Simulation summary

Compound & System & Theory & Remark & Highest energy along the proposed pathway minus the clean-surface value, both relative to the gas phase [eV] \\
\hline
reaction IrCl(CO)3* → IrCl(CO)2* + CO* on Si-terminated IrSi(011) (axes b < a < c) precovered with 7.6 I per nm² & lateral cell area: 1.57 nm² & RPBE//rev-vdW-DF2 & no saddle was found on the path; it binds differently on the clean surface & 2.57 \\